rutile SnO2 (space group P42/mnm), (100) surface, 7.1 Å film by LDA -> electron affinity (EA) 6.67 eV [experiment: SnO2 (P42/mnm): electron affinity = 4.8 eV]
SiC2N4 (space group Pn-3m) by PBE0 -> theoretical width of the largest electronic gap close to EF 6.324 eV, theoretical E_LUMO − E_HOMO 6.324 eV
(110)-oriented silicon surface (space group C2/m, #12), d_slab = 10.2 Å, hydrogen termination by PBEsol -> E_vac − E_VBM 4.84 eV
KNaSb₂O₆ (space group R3, #146), neutral Na vacancy, relative to the pure elements, supercell of 40 atoms by SevenNet-0 (machine-learned potential) -> E_f 3.24 eV